Simulation summary

We ran rev-vdW-DF2 on InGaAlSb3 (space group P3m1, No. 156) and found that its calculated HOMO-LUMO gap is 0.000 eV.
We ran HSEsol on a neutral vacancy on the tellurium sublattice (VTe) (site 1 of 6) in a sheet of InSb3Te6 (simulation box of 20 atoms) and found that its calculated HOMO-LUMO gap is 0.108 eV.
When a vanadium-on-tungsten substitution (next to 6 S) in ordered WS1.5Se0.5 (space group P3m1, No. 156) (with 25% vanadium) is calculated with PBE (remark: doubtful: the moment doesn't fit the electron count, so bands are partly filled on this k-mesh), the calculated HOMO-LUMO gap is 0.000 eV.
We ran LDA on a tin-on-aluminum substitution (SnAl) (site 2 of 4) in GaAlAsSb (space group Pm, No. 6) (with 12.5% tin) and found that its calculated HOMO-LUMO gap is 0.000 eV.
When a neutral vacancy on the antimony sublattice (VSb) in Tl3SbS3 (space group R3m, No. 160) (simulation box of 28 atoms) is calculated with PBEsol, the calculated HOMO-LUMO gap is 0.000 eV.
When a neutral Bi interstitial in hexagonal Na3Bi (space group P63/mmc) (24-atom cell) is calculated with LDA, the calculated HOMO-LUMO gap is 0.000 eV.
When a neutral N vacancy (next to 4 Al) in GaAl2N3 (space group P3m1) (24-atom cell) is calculated with HSE06, the calculated HOMO-LUMO gap is 0.000 eV.
When Sb substituting for Si in kalsilite (KAlSiO4) (space group P63) (1 in 6) is calculated with PBE0, the calculated HOMO-LUMO gap is 2.678 eV, the total spin moment per cell is 1 μ_B and the maximum spin magnetic moment on a single atom is 0.187 μ_B.